| Formula | Symmetry | Theory | Result |
|---|---|---|---|
| ScBi2FeO6 | R-3 | LAK | hole mass (harmonic mean over directions) 1.625 m_e; largest spin moment on one atom 4.157 μB |
| Ga₂AlSb₂P | #44 | r²SCAN | hole mass (harmonic mean over directions) 0.160 m_e; shear modulus (Hill average) 39.86 GPa; Young's modulus (Hill average) 99.03 GPa; Poisson's ratio (Hill average) 0.242; Vickers hardness (empirical estimate) 6.019 GPa |